Compound & Symmetry & Case & Theory & dNN(Nb–Se) at q = +1 [Å] & Nb off-site displacement, q = +1 [Å] & dNN(Nb–Se) at q = 0 [Å] & Nb off-site displacement, q = 0 [Å] & dNN(Nb–Se) at q = -2 [Å] & Nb off-site displacement, q = -2 [Å] \\
\hline
cristobalite-like GeSe2 & I-42d & Nb on Ge's site & DD-RSH-CAM & 2.40 & 0.03 & 2.43 & 0.01 & 2.47 & 0.34 \\